Calculated properties

## tetragonal MgGa$_{2}$Te$_{4}$ (I-4)
revPBE0 results
theoretical minimum direct band gap: 3.024 eV

## PbCd5Se6 (R3)
AM05 results
theoretical minimum direct band gap: 1.195 eV

## tetragonal BeZnGe$_{2}$As$_{4}$ (I-4), ε_[110] = -1%, uniaxial
r2SCAN+D3(BJ) results
theoretical minimum direct band gap: 1.110 eV

## trigonal In$_{2}$GaN$_{3}$ (P3m1)
HSE06 results
theoretical minimum direct band gap: 0.948 eV

## hexagonal TiS$_{2}$ (P6$_{3}$mc), biaxially strained by +1.6% in the (0001) plane
HSE12 results
theoretical minimum direct band gap: 1.507 eV

## half-Heusler LiZnP
HSE06@PBE results
theoretical minimum direct band gap: 2.624 eV

## foordite (SnNb$_{2}$O$_{6}$)
DD-PBE0 results
theoretical minimum direct band gap: 2.819 eV

## 3R-YCuO$_{2}$, +3% shear, axes [11-20] and [1-100]
HSEsol results
theoretical minimum direct band gap: 3.995 eV